{"compound": "Ti(NMe2)4 adsorbed on bare Ir(111)", "system": "coverage 0.98 per nm², intact", "method": "r2SCAN+rVV10", "shortest interfacial Ti-Ir bond, adsorbate Ti to substrate Ir [Å]": 2.74, "shortest interfacial N-Ir bond, adsorbate N to substrate Ir [Å]": 2.15, "largest adsorption-induced change in Ti-N bond length [Å]": 0.134, "largest adsorption-induced change in C-N bond length [Å]": 0.029, "largest adsorption-induced change in C-H bond length [Å]": -0.015}